DFT results

Q: What does DFT-LDA give for Na₂LiWO₃F₃ (R3, no. 146) (remark: doubtful: it includes the strain energy of another functional's geometry)?
A: The energy of mixing from Na3WO3F3 and Li3WO3F3 in the R3 structure is 9.902 meV/atom.